The neutral nickel vacancy (next to 4 Co and 8 Ni) in MnCoNi6 (P4/mmm) (32-atom supercell) was studied in PBEsol, where its average outward displacement of the defect's nearest neighbors equals -0.034 Å and its greatest distance moved by any host atom equals 0.037 Å.
A neutral carbon antisite on the aluminum site (site 3 of 4) in Al8BC5 (R-3m) (42-atom supercell) was studied in PBEsol, where its average outward displacement of the defect's nearest neighbors equals -0.247 Å and its greatest distance moved by any host atom equals 0.417 Å.
A neutral B-on-Ga antisite in GaB2AsSb2 (Cm) (30-atom cell) was studied in PBEsol, where its average outward displacement of the defect's nearest neighbors equals -0.233 Å and its greatest distance moved by any host atom equals 0.241 Å.
A neutral nickel antisite on the cobalt site in CoNiSi4 (P4/mmm) (24-atom supercell) was studied in PBEsol, where its average outward displacement of the defect's nearest neighbors equals 0.028 Å and its greatest distance moved by any host atom equals 0.028 Å.
Within PBEsol, the neutral mercury vacancy in Na2HgSn (F-43m) (32-atom supercell) is found to have an average outward displacement of the defect's nearest neighbors of -0.158 Å and a greatest distance moved by any host atom of 0.330 Å.
The neutral carbon vacancy (next to 3 Hf and 2 Ta) in TaHfC2 (P-6m2) (32-atom supercell) was studied in PBE, where its average outward displacement of the defect's nearest neighbors equals 0.018 Å and its greatest distance moved by any host atom equals 0.139 Å.
Within r2SCAN+D3(BJ), a neutral S-on-Hf antisite in HfSnSSe3 (P3m1) (24-atom cell) is found to have an average outward displacement of the defect's nearest neighbors of -0.083 Å and a greatest distance moved by any host atom of 0.112 Å.
A neutral gallium antisite on the aluminum site (site 2 of 3) in GaAl3O6 (R3) (40-atom supercell) was studied in PBE, where its average outward displacement of the defect's nearest neighbors equals 0.058 Å and its greatest distance moved by any host atom equals 0.074 Å.
Within PBE+D3(BJ), a neutral Se vacancy (site 2 of 4) in InGa3Se4 (P3m1) (32-atom cell) is found to have an average outward displacement of the defect's nearest neighbors of -0.159 Å and a greatest distance moved by any host atom of 0.161 Å.
Within PBE+D3(BJ), the neutral aluminum vacancy (site 5 of 8) in Al8Se5S3 (P3m1) (48-atom supercell) is found to have an average outward displacement of the defect's nearest neighbors of -0.673 Å and a greatest distance moved by any host atom of 1.240 Å.
A neutral N vacancy in Hf2Zr2C3N (R-3m) (32-atom cell) was studied in r2SCAN, where its average outward displacement of the defect's nearest neighbors equals 0.045 Å and its greatest distance moved by any host atom equals 0.050 Å.
A neutral Ga vacancy (site 1 of 2) in Ga4Al2P3Sb3 (P-4m2) (24-atom cell) was studied in PBE, where its average outward displacement of the defect's nearest neighbors equals -0.351 Å and its greatest distance moved by any host atom equals 0.889 Å.
The neutral zirconium vacancy in ZrGa3 (C2/m) (32-atom supercell) was studied in PBE, where its average outward displacement of the defect's nearest neighbors equals -0.087 Å and its greatest distance moved by any host atom equals 0.172 Å.
Within PBEsol, a neutral indium antisite on the arsenic site in In6P3As2Sb (P-4m2) (24-atom supercell) is found to have an average outward displacement of the defect's nearest neighbors of 0.121 Å and a greatest distance moved by any host atom of 0.136 Å.
The neutral gallium vacancy in LaPd2Ga3 (P6/mmm) (36-atom supercell) was studied in r2SCAN, where its average outward displacement of the defect's nearest neighbors equals -0.054 Å and its greatest distance moved by any host atom equals 0.076 Å.
A neutral Ga vacancy (6-fold site) in ScGaO3 (Cm) (30-atom cell) was studied in PBE, where its average outward displacement of the defect's nearest neighbors equals 0.361 Å and its greatest distance moved by any host atom equals 0.682 Å.